HSE06 predicts that Cs₄Mg₂Pb₂AsP₃ (Fmm2) (remark: doubtful: it includes the strain energy of another functional's geometry) has an energy of mixing from Cs2MgPbP2 and Cs2MgPbAs2 in the P-4m2 structure of 1.835 meV/atom.